First-principles data

Formula & Space group & System & experiment & Functional & Remark & Result \\
\hline
cubic SrSnO$_{3}$ & Pm$\bar{3}$m & [111] axis strained by +2%, remaining dimensions unchanged & - & PET-OMat-S+D3(BJ) (machine-learned potential) & - & strain energy 4.217 meV atom⁻¹; uniaxial normal stress (compression negative) 4.867 GPa \\
orthorhombic MnSnO$_{4}$ & Cmmm & - & - & PET-OMat-S (machine-learned potential) & without LO-TO splitting & highest Γ-point phonon frequency 711 cm⁻¹ \\
tetragonal EuPd$_{2}$Ge$_{2}$ & P4/nmm & at p = 8 GPa & - & DFT-PBE & - & maximum local spin moment 6.461 μ_B \\
hexagonal Ti$_{3}$Mo$_{3}$SiGe$_{2}$ & P$\bar{6}$2m & - & - & PET-OMat-S (machine-learned potential) & - & B$_{0}$ 173 GPa \\
tetragonal V$_{6}$PtPd & P4/mmm & - & - & DFT-PBE & - & electronic density of states near the Fermi level (within about 0.2 eV) 1.285 states/eV per atom \\
Tl2MnGeTe4 & I-42m & +1.2% biaxial strain in the (001) plane & - & DFT-PBEsol & - & maximum local spin moment 3.947 μ_B; strain energy 0.725 meV atom⁻¹; mean biaxial stress (tension positive) 0.416 GPa \\
rhombohedral TaZrSi$_{2}$ & R$\bar{3}$m & -2% (0001) biaxial strain & - & MACE-MPA-0 (machine-learned potential) & - & strain energy 7.852 meV atom⁻¹; mean biaxial stress (tension positive) -3.688 GPa \\
orthorhombic Ag$_{6}$Cl$_{5}$I & Cmmm & - & - & HSE06@PBE & - & calculated minimum vertical band gap 3.914 eV \\
hexagonal SnC & P6$_{3}$mc & [1$\bar{1}$00] axis strained by -2.4%, remaining dimensions unchanged & - & DFT-PBEsol & - & strain energy 8.302 meV atom⁻¹; uniaxial normal stress (compression negative) -6.705 GPa \\
Y2GeSiO7 & Cm & +2% uniaxial strain along [001], other dimensions held & - & DFT-PBEsol & - & m$_{e}$* 0.47 m_e \\
trigonal WMoS$_{2}$Se$_{2}$ & P3m1 & +2.4% biaxial strain parallel to (0001), zero out-of-plane strain & - & GFN1-xTB (tight binding) & - & strain energy 12.45 meV atom⁻¹; mean biaxial stress (tension positive) 4.327 GPa \\
Cs2RbLaCl6 & Fm-3m & - & - & HSE03 & - & calculated minimum vertical band gap 5.859 eV \\
CrSSe & - & sheet & - & MS2 & - & electronic density of states near the Fermi level (within about 0.2 eV) 0.524 states/eV per atom; degree of spin polarisation around E$_{F}$ 72.39 %; maximum local spin moment 2.426 μ_B \\
hexagonal Na$_{3}$Sb & P6$_{3}$/mmc & - & band gap = 1.1 eV (hexagonal, n-type photocathode) & DFT-PBEsol & - & calculated band gap 0.43 eV \\
IrSi & Pm-3m & - & - & DFT-PBE & - & calculated band gap 0.00 eV \\
hexagonal WMoSe$_{4}$ & P$\bar{6}$m2 & - & - & r2SCAN+D3(BJ)-ATM & without LO-TO splitting & highest Γ-point phonon frequency 355 cm⁻¹ \\